| compound | case | functional | Hirshfeld q_min(Ta) [e] | Hirshfeld charge of the most positive tantalum atom [e] | Hirshfeld q_min(F) [e] | Hirshfeld charge of the most positive fluorine atom [e] | lowest Hirshfeld spin population on a single Ta atom | maximum Hirshfeld spin population on a single Ta atom |
|---|---|---|---|---|---|---|---|---|
| gaseous [(TaF5)2]⁻ | doublet, anion of: tantalum pentafluoride dimer | ωB97X-D3(BJ) | 0.61 | 0.85 | -0.31 | -0.18 | 0.01 | 0.82 |